SiSn (R3m), -3% biaxial strain in the (0001) plane
functional: PET-OMat-S (machine-learned potential)
volume per atom: 26.7 Å³ per atom